Simulation summary

compound  space group  case  method  work function [eV]
Sr4In2Ga  R-3m  (10-11) surface, 14.3 Å film  r²SCAN  2.83
(101̄0)-oriented Ge₂In₃La₃Ni surface  No. 189  thickness t = 6.5 Å  optB88-vdW  2.84
RuIr  P-6m2  (11-20) surface, 4.1 Å film  HSE12s  4.45
(101̄0)-oriented Rh₃Ru surface  No. 194  thickness t = 9.3 Å  HISS  4.98
(010)-oriented AuCa₂Pd surface  No. 11  thickness t = 6.7 Å  MS0  3.17
MgAu2Bi  P4/mmm  (110) surface, 4.8 Å film  HSE12s  3.85
(110)-oriented PdZn₅ surface  No. 38  thickness t = 3.5 Å  r²SCAN  4.31
(110)-oriented In₂NiSc₂Sn₄ surface  No. 65  thickness t = 12.4 Å  HSE06  4.05
(110)-oriented CuTi₄Zn surface  No. 123  thickness t = 8.2 Å  optPBE-vdW  4.26
VNi2Ga  I4/mmm  (100) surface, 7.8 Å film  HSEsol  4.66
Bi₃La  -  (100)-oriented film, ~9 Å thick ({110} of the parent tetragonal lattice)  r²SCAN  3.67
SrMg2Ag  -  (001) film, about 13 Å thick, with Cd for the outermost Mg  MS-PBEl  3.45
Y2HfP3  I4/mmm  (001) surface, 16.3 Å film  r²SCAN  2.97
(010)-oriented PS₂Se₃Y₆ surface  No. 12  thickness t = 17.7 Å  PBEsol  2.70
(100)-oriented CGe₂Mo₂Y₂ surface  No. 12  thickness t = 13.7 Å  MS-B86bl  3.30
Cr4AlGeC2  P-6m2  (11-20) surface, 4.3 Å film  HSE06  3.97